HISS predicts that the molecular O$_2$ interstitial defect in a-InGaZnO$_4$ cooled at a rate of 3 K ps⁻¹ (cavity-adjacent position occupied in the 0 charge state by spin-triplet O$_2$, both O atoms uncoordinated by metal) (remark: a learned potential made the glass; not checked against measurements, and a related check on crystals missed; one site in one model) has a transition level below conduction band (0/-2) of 1.00 eV, a transition level below conduction band (0/-1) of 0.79 eV and a transition level below conduction band (-1/-2) of 1.20 eV.